Crystal & Symmetry & System & Method & Energy of formation [eV per atom] & experiment \\
\hline
VInLiNa$_3$O$_6$ & P1 & - & DFT (PBEsol) & -1.94 & - \\
PbSeO$_3$ & P2$_1$/m & 2D sheet, 1L & rev-vdW-DF2 & -1.00 & - \\
Ca$_5$Ba & C2/m & - & DFT (PBE) & 0.02 & - \\
HfSiO4 & I41/amd & - & DFT (r2SCAN) & -3.45 & formation enthalpy -2050.6 kJ/mol, or -3.5422 eV/atom (hafnon (zircon structure), 298 K, drop solution calorimetry) \\